Task: estimate the LDA+SOC result for substitutional Si on the Sb site in cubic magnesium silver antimonide [F-43m] (1/8 substitution).
Answer: mean density of states in a window of roughly ±0.4 eV centred on EF 0.168 states/eV per atom